First-principles data

When D022-Mn<sub>3</sub>Ga (+2% strain applied along the [001] axis) is calculated with r2SCAN, the calculated VBM–CBM gap is 0.00 eV. In the lab, unstrained Mn3Ga (tetragonal DO22, I4/mmm) shows a band gap of 0 eV (a metal, no gap).

When CdY2Ag (P4/mmm) (+2.4% biaxial strain in the (001) plane, other dimensions held) is calculated with HISS, the calculated VBM–CBM gap is 0.00 eV.

When Sc<sub>4</sub>GaAl<sub>3</sub>N<sub>8</sub> (R3m) (lattice parameters set to Sc<sub>4</sub>InAl<sub>3</sub>N<sub>8</sub> values) is calculated with LDA, the calculated VBM–CBM gap is 0.21 eV.

We ran HSE06 on Hf<sub>2</sub>Sn<sub>2</sub>O (P-3m1) and found that its calculated VBM–CBM gap is 0.00 eV.

We ran HSE06 on CaMgAgY (F-43m) (+1.2% uniaxial strain along [110]) and found that its calculated VBM–CBM gap is 0.00 eV.

When SrCd<sub>2</sub>Al<sub>3</sub> (P6/mmm) is calculated with LDA, the calculated VBM–CBM gap is 0.00 eV.

When LaCu2Au (P4/mmm) (on the lattice of LaPd2Au) is calculated with vdW-DF3-opt1, the calculated VBM–CBM gap is 0.00 eV.

When Al<sub>2</sub>BPAs<sub>2</sub> (P3m1) (+0.5% equibiaxial strain in (0001)) is calculated with HLE16, the calculated VBM–CBM gap is 0.60 eV.